Simulation summary

When NaFeAs in P4/nmm is calculated with DFT-r2SCAN, the magnetic moment is 0.00 μ_B/atom.

When Sr3V2MoGe3 in Pmmm is calculated with DFT-r2SCAN, the atomic volume is 27.1 Å³ per atom.

When Hf2MnZn3 in P63/mmc is calculated with DFT-r2SCAN, the atomic volume is 16.2 Å³ per atom.

We ran r2SCAN+U+rVV10 on Ni3SnO5 in Pm and found that its largest local moment is 1.68 μ_B, its μ0M is 0.00 T and its E(lowest non-FM order) − E(FM) is -101 meV per magnetic atom.

We ran r2SCAN+rVV10 on Ta₂Te₅ in Pnma and found that its magnetic moment is 0.00 μ_B/atom.

We ran DFT-r2SCAN on Hf₂TiVAs₂ in P-4m2 and found that its compression modulus is 163 GPa.

When the (02-21) surface of Zr2Ti6CrMn6Fe9 in R-3m is calculated with DFT-r2SCAN, the surface formation energy is 2.37 J/m^2.

When Cu2Ga5O2N in R3m is calculated with DFT-r2SCAN, the mass density is 6.75 g/cm^3, the energy above the lowest-energy combination of other phases is 163 meV atom⁻¹, the cohesive energy of the solid is 3.97 eV/atom and the Fermi-level density of states is 0.14 per eV per atom.

When SrInAlO₄ in P2₁2₁2₁ is calculated with r2SCAN+rVV10, the atomic volume is 13.0 Å³ per atom.

We ran DFT-r2SCAN on Li₂CuSiO₄ in C2/c and found that its formation energy per atom is -2.19 eV/atom.

We ran r2SCAN+U on Co₃ZrO₅ in Cm and found that its largest local moment is 2.57 μ_B, its μ0M is 0.00 T and its E(lowest non-FM order) − E(FM) is -43 meV per magnetic atom.

When the (010) surface plane of KSr₂RuNb₂O₉ in P2/m is calculated with DFT-PBEsol, the surface formation energy is 1.14 J/m^2.

We ran DFT-r2SCAN on VMnCoGa in F-43m and found that its mass density is 7.93 g/cm^3, its energy above the lowest-energy combination of other phases is 121 meV atom⁻¹, its cohesive energy of the solid is 4.06 eV/atom and its Fermi-level density of states is 0.44 per eV per atom.

When SrMo₆Se₆ in P-6 is calculated with r2SCAN+rVV10, the mass density is 6.49 g/cm^3, the energy above the lowest-energy combination of other phases is 7 meV atom⁻¹ and the cohesive energy of the solid is 4.97 eV/atom.

We ran r2SCAN+U on CuMoO4-III in P-1 (remark: not an altermagnet) and found that its maximum spin polarization of the current over all directions is 0.00 %, its maximum altermagnetic splitting ΔE_max is 0.00 eV and its average altermagnetic (AM) splitting of opposite-spin bands is 0.000 eV.

We ran DFT-r2SCAN on YHf₃N₅ in R3 and found that its formation energy per atom is -1.69 eV/atom.

When HfTi₇MnB₁₈ in R3m (double counting: following, bands: r2scan, kelvin: 600) is calculated with r2SCAN+DMFT at 600 K, the smaller of the magnetic-ion shares of the valence and conduction band edge states in DMFT, taken as 0 when no gap exists or a wide band sets it is 0.00 %.

When the (021) surface plane of Mg₄NiMn₃O₈ in C222 is calculated with DFT-r2SCAN, the surface formation energy is 1.28 J/m^2.

When Hf₂Si in I4/mcm is calculated with DFT-HSE06, the bulk modulus K at the HSE06 level is 149 GPa, the modulus of rigidity from HSE06 is 111 GPa and the HSE06 Young's modulus is 267 GPa.

We ran r2SCAN+rVV10 on BiVSiO6 in P21/c and found that its formation energy per atom is -2.42 eV/atom.

When La₂SnO₅ in Pna2₁ is calculated with r2SCAN+rVV10, the formation energy per atom is -3.07 eV/atom.

We ran DFT-r2SCAN on Mn3P2 in P-3m1 and found that its mass density is 4.65 g/cm^3, its energy above the lowest-energy combination of other phases is 25 meV atom⁻¹, its cohesive energy of the solid is 3.82 eV/atom and its Fermi-level density of states is 0.14 per eV per atom. Experiment gives Mn3P2 (phase not stated) a density of 5.12 g/cm³ (291 K).

When Pd₃Si in Pnma is calculated with DFT-r2SCAN, the rigidity modulus is 48 GPa and the elastic modulus (E) is 132 GPa.

When ScMo₂Re₂C₄ in P-3m1 is calculated with DFT-r2SCAN, the formation energy per atom is -0.25 eV/atom.

We ran the RPA on a second structure type (on r2SCAN's orbitals) on rutile CrO2 in P42/mnm and found that its RPA energy difference E(fluorite) − E(this structure) is 218 meV atom⁻¹ and its absolute value of ΔE_RPA relative to the fluorite polymorph is 218 meV atom⁻¹.

We ran r2SCAN+rVV10 on Cr₂IrSe₅ in Cm and found that its mass density is 7.33 g/cm^3, its energy above the lowest-energy combination of other phases is 61 meV atom⁻¹, its cohesive energy of the solid is 4.19 eV/atom and its Fermi-level density of states is 0.22 per eV per atom.

We ran r2SCAN+rVV10 on NiP2Se7 in P212121 and found that its formation energy per atom is -0.12 eV/atom.

When Fe₆ZnAlC₂ in R-3m is calculated with DFT-r2SCAN, the compression modulus is 162 GPa.

We ran DFT-r2SCAN on the (111) surface plane of Mn₂NiZn in Fm-3m and found that its surface formation energy is 1.73 J/m^2.

We ran DFT-r2SCAN on Y₂WN₄ in Fd-3m and found that its atomic volume is 14.2 Å³ per atom.

When Ba₂Sr₂BeO₅ in P2₁2₁2₁ is calculated with r2SCAN+rVV10, the formation energy per atom is -2.90 eV/atom.

When CsAg in Pm-3m is calculated with DFT-r2SCAN, the magnetic moment is 0.00 μ_B/atom.